Computed values

Compound, Space group, Case, Method, Result
Ca₃Sr₂Ba₄(010) surface, C2/m, d_slab = 9.3 Å, r²SCAN, density of states N(E) averaged over approximately E_F ± 0.2 eV 1.636 states/eV per atom
Ca2CuAl3, P63/mmc, "(10-10) surface, 14.5 Å film", r²SCAN, density of states N(E) averaged over approximately E_F ± 0.2 eV 0.464 states/eV per atom
La2Ag2O5, C2/m, -, r²SCAN-L, density of states N(E) averaged over approximately E_F ± 0.2 eV 0.281 states/eV per atom
CoNiAs, P-62m, "(10-10) surface, 15.6 Å film", r²SCAN, density of states N(E) averaged over approximately E_F ± 0.2 eV 0.771 states/eV per atom
TiCrC, R3m, "(11-20) surface, 8.9 Å film", MS-B86bl, density of states N(E) averaged over approximately E_F ± 0.2 eV 0.643 states/eV per atom
Fe₃Si₄(010) surface, C2/m, d_slab = 9.0 Å, r²SCAN, density of states N(E) averaged over approximately E_F ± 0.2 eV 0.504 states/eV per atom; spin polarisation of the electronic states near the Fermi level -26.34 %; highest spin moment of any atom 2.497 μB
NiPdLa₄(101) surface, P4/mcc, d_slab = 4.7 Å, HSE03, density of states N(E) averaged over approximately E_F ± 0.2 eV 1.149 states/eV per atom
PdV₂, P4/nmm, -, r²SCAN, density of states N(E) averaged over approximately E_F ± 0.2 eV 0.871 states/eV per atom
Hf₄Se, -, "(100)-cut slab, thickness ≈ 8 Å, Sn substituted for the outermost Hf", WC, density of states N(E) averaged over approximately E_F ± 0.2 eV 0.990 states/eV per atom
Ir2Pt, -, "(010) film, about 12 Å thick, with Co for the outermost Ir", HSEsol, density of states N(E) averaged over approximately E_F ± 0.2 eV 0.665 states/eV per atom; spin polarisation of the electronic states near the Fermi level 6.53 %; highest spin moment of any atom 2.520 μB
NiGe, P4/nmm, -, PBEsol, density of states N(E) averaged over approximately E_F ± 0.2 eV 0.318 states/eV per atom; mean Fermi speed 6.070 10⁵ m/s
RuCeSi₃(100) surface, I4mm, d_slab = 10.4 Å, PBEsol, density of states N(E) averaged over approximately E_F ± 0.2 eV 1.345 states/eV per atom